Calculated properties

- gaseous MoCl5(OSiMe3), name: pentachloro(trimethylsiloxo)molybdenum: ωB97M-V//ωB97X-D3(BJ) (remark: not checked against measurements; the ion is at best metastable) ionization energy (adiabatic) 9.21 eV
- a-InGaZnO (In:Ga:Zn = 1:4:1), O atom (bonded to 2 Ga and 1 Zn at 1.83 to 2.03 Å), pristine, quenched model 7: HSE06 on r2SCAN geometries (remark: such values missed their lab check; a learned potential made the glass) ¹⁷O C_Q 5.22 MHz
- diamond cubic Si (Fd-3m), Zn on Si's site next to interstitial Si, net spin 1 μB at charge +1 and 0 μB at charge 0: r2SCAN meta-GGA (remark: it has rearranged away from the named sites) total mass-weighted distortion ΔQ (+1/0) 0.26 amu^½ Å, maximum atomic displacement between charge states +1 and 0 0.01 Å
- OH⁻ attack on a SiF3-OSiH3 cluster representing SiO2 with Si–O bond rupture in aqueous medium, 2 additional explicit water molecules, 1 M etchant, associative mechanism: PBE0-D3(BJ)/SMD//B3LYP-D4 (remark: this method missed its lab check; the change with temperature is unreliable) decadic logarithm of the Eyring–Polanyi rate per bond in s⁻¹ at 80 °C with etchant at 1 mol dm⁻³ 2.3
- reaction NiCp(NO)* + H* → Ni(NO)* + CpH* on Al/Ni-terminated NiAl(110) precovered with 10.7 H per nm², lateral cell area: 0.94 nm²: optB88-vdW//rev-vdW-DF2 (remark: the same calculation in rev-vdW-DF2 missed its lab check on clean surfaces' barriers; the layer rearranges into a higher form than its reference, and a lower one may exist; the path's real top is probably higher; the barrier may be too low, as DFT didn't follow the whole path; a lower path may have been missed; only an estimate, as no saddle converged) ETS − EIS, with the reactants adsorbed separately as the initial state 2.01 eV
- AlIr (Pm-3m), I trapped at a vacancy of Al, I coordinated by 8 Ir and 6 Al: r2SCAN meta-GGA (remark: the real crystal is probably full of vacancies, unlike this ideal one; rough, from a coarse k-mesh) Ω_rel 15.8 Å³
- GaF3(01-12) with a single GaF3 unit added, reaction Ga(C2H5)3* → Ga(C2H5)3(g) at the added Ga atom (originally bonded to 6 F), A = 2.01 nm² per surface cell: RPBE//r2SCAN+rVV10 (remark: not checked against measurements; a state may be metastable) etch product desorption energy 0.67 eV
- single interstitial Ru atom in a-MgAl2O4, q = +1, mean over supercells: PBEsol on r2SCAN geometries (remark: not checked against measurements; a learned potential made the glass; a lower path may be missing; an electronic state is unsure) migration barrier over 10 Å from the lowest-energy site 1.77 eV